Calculated properties

Crystal, Case, Method, Remark, Result
Ga dangling bond (backed by two As and one O) with Si in place of the Ga near the interface of Al2O3 on Ga-terminated GaAs(001), "0.7 Å into the GaAs from interface 1, its upper cation-terminated (001) face against Al₂O₃", HSE06, one site in one model; this method missed its lab check, +1/0 CTL relative to the GaAs VBM 0.54 eV
As-vacancy defect near the interface of pseudomorphically strained Al₀.₂₅Ga₀.₇₅As on GaAs(001), "9.2 Å from the interface 1 plane, in GaAs, coordinated to 4 Ga", TASK, one site in one model; one charge is only metastable; the same calculation in HSE06 missed its lab check, +3/+2 CTL relative to the GaAs VBM -0.05 eV; +3/+1 CTL relative to the GaAs VBM -0.22 eV; +2/+1 CTL relative to the GaAs VBM -0.38 eV